When LaNiBN(100) (space group P4/nmm) (d$_{slab}$ = 3.8 Å) is calculated with DFT (r2SCAN) (remark: doubtful: it includes the strain energy of another functional's geometry), the surface energy is 1.56 J/m2.
When Ni2GaAs (space group Pmn21) is calculated with DFT (r2SCAN), the volume is 13.4 Å^3/atom.
When a 2D sheet of tetragonal PbO (2-layer slab) is calculated with DFT (LDA), the E$_{vac}$ − E$_{VBM}$ is 4.43 eV.
Experiment gives bulk Sn (I41/amd) a band gap of 0 eV (a metal, no gap). We ran DFT (LDA) on beta-Sn(100) (space group I4$_{1}$/amd) (d$_{slab}$ = 5.9 Å) and found that its theoretical band gap E$_{g}$ is 0.00 eV.
We ran DFT (LDA) on a gallium substitutional on zinc (GaZn) (site 3 of 5) in ordered ZnSe$_{0.8}$Te$_{0.2}$ (space group Cm) (on 1 of 15 sublattice sites) and found that its theoretical energy of the lowest unoccupied state relative to the highest occupied state is 0.000 eV and its theoretical largest spacing between adjacent energy levels near the Fermi level is 0.262 eV.
We ran rev-vdW-DF2 on a neutral vacant selenium site (VSe) in PbCdSSe (space group R3m) (28-atom supercell, elemental reference states) and found that its E$_{f}$ is 2.18 eV.
We ran DFT (PBEsol) on Ru$_{2}$Al$_{3}$(001) (space group I4/mmm) (d$_{slab}$ = 7.1 Å) (remark: doubtful: the k-mesh, or the interpolation on it, may be too coarse) and found that its electron work function is 3.40 eV.
When Bi substituting for Te (next to 3 Ge) in a sheet of GeSb2SeTe3 (1 in 12) is calculated with DFT (PBEsol) (remark: doubtful), the M$_{tot}$ per cell is 0.287 μB and the maximum local spin moment is 0.023 μB.
We ran Stillinger-Weber (force field) on ordered CdSe$_{0.5}$S$_{0.25}$Te$_{0.25}$ (space group Pm) and found that its arithmetic mean of the Voigt and Reuss shear moduli is 29.17 GPa, its isotropic Young's modulus in the Voigt–Reuss–Hill (VRH) scheme is 73.67 GPa, its highest phonon frequency at q = 0 for the cell used in the calculation is 353.1 cm⁻¹, its ΔE$_{mix}$ vs. Pmm2 Cd$_{4}$Se$_{3}$Te and Pmm2 Cd$_{4}$S$_{3}$Te is 2.250 meV per atom, its Voigt-Reuss-Hill Poisson ratio ν$_{VRH}$ is 0.263 and its aggregate compressional wave velocity V$_{P}$ is 4.020 km s⁻¹.
When a neutral vacant selenium site (VSe) (site 1 of 4) in TaWMo$_{2}$Se$_{8}$ (space group Pmm2) (24-atom supercell) is calculated with rVV10, the density of states N(E) averaged over approximately E$_{F}$ ± 0.4 eV is 0.363 states/eV per atom.
When an iodine substitutional on sulfur (IS) in AlPS$_{4}$ (space group I222) (I doping level: 4.17%) is calculated with optB88-vdW, the maximum local spin moment is 0.315 μB.
When KInS2 (space group I-42d) is calculated with DFT (PBEsol), the theoretical minimum direct energy gap is 1.900 eV.
We ran GLLB-SC on ordered CdSe$_{0.5}$Te$_{0.5}$(11-20) (space group P3m1) (d$_{slab}$ = 6.8 Å) and found that its theoretical band gap E$_{g}$ is 2.93 eV.
When Fe$_{6}$CoPtPd$_{2}$Ni$_{2}$ (space group Cm) is calculated with EAM (force field), the arithmetic mean of the Voigt and Reuss shear moduli is 46.84 GPa, the isotropic Young's modulus in the Voigt–Reuss–Hill (VRH) scheme is 127.2 GPa, the highest phonon frequency at q = 0 for the cell used in the calculation is 269.0 cm⁻¹, the ΔE$_{mix}$ vs. Amm2 Fe$_{3}$PtPdNi and Amm2 Fe$_{3}$CoPdNi is 3.336 meV per atom, the Voigt-Reuss-Hill Poisson ratio ν$_{VRH}$ is 0.358 and the aggregate compressional wave velocity V$_{P}$ is 4.513 km s⁻¹.
We ran DFT (PBEsol) on Ta$_{3}$Nb$_{3}$CN$_{5}$ (space group P4mm) and found that its cell parameter a is 3.076 angstrom and its cell parameter along the c axis is 13.44 angstrom.
When a zinc substitutional on aluminum (ZnAl) in ScAlO$_{3}$ (space group R32) (on 1 of 8 sublattice sites) is calculated with SevenNet-0 (machine-learned potential), the substitution energy is 4.92 eV.
When MoNi$_{4}$(110) (space group I4/m) (d$_{slab}$ = 12.2 Å) is calculated with DFT (LDA), the surface energy is 3.39 J/m2.
When neutral interstitial silicon (Si$_{i}$) in α-ThSi2-type LaSi$_{2}$ (30-atom supercell, La-rich conditions) is calculated with DFT (PBEsol), the E$_{f}$ is 4.06 eV.
When a 2D sheet of CrNbSe$_{4}$ (space group Pmn2$_{1}$) (1 monolayer) is calculated with WC, the magnetic moment per atom is 0.41 μB per atom.
When ordered PbS$_{0.5}$Te$_{0.5}$(11-20) (space group R-3m) (d$_{slab}$ = 8.9 Å) is calculated with HSEsol, the theoretical band gap E$_{g}$ is 1.68 eV.
We ran DFT (r2SCAN) on CuPt-ordered In$_{0.5}$Ga$_{0.5}$Sb(11-20) (space group R3m) (d$_{slab}$ = 6.8 Å) and found that its surface energy is 0.49 J/m2.
We ran PET-OMAD-S (machine-learned potential) on Mg$_{2}$AgLa (space group Fm-3m) and found that its Voigt-Reuss-Hill Poisson ratio ν$_{VRH}$ is 0.423, its aggregate compressional wave velocity V$_{P}$ is 3.171 km s⁻¹, its shear sound speed (polycrystalline) is 1.159 km s⁻¹ and its elastic-constant Debye temperature T$_{D}$ is 136.6 K.
When CoCrS$_{2}$Br$_{2}$ (space group Pmm2) is calculated with DFT (r2SCAN), the maximum local spin moment is 2.731 μB.
Measurements on bulk In0.5Ga0.5P (alloy, F-43m) find a band gap of 1.9 eV (298 K, direct, random alloy (disordered Ga/In)). We ran DFT (PBEsol) on chalcopyrite In$_{0.5}$Ga$_{0.5}$P(110) (space group I-42d) (d$_{slab}$ = 4.0 Å) and found that its theoretical band gap E$_{g}$ is 1.75 eV.